crystal	symmetry	system	functional	result
Al4PAsSb2	P-4m2	-	SevenNet-l3i5 (machine-learned potential)	volume 26.3 Å³ per atom
Ti3Fe2Zn	P4/mmm	at 7.5 GPa	r2SCAN	DOS near EF (about ±0.2 eV) 0.327 states/eV per atom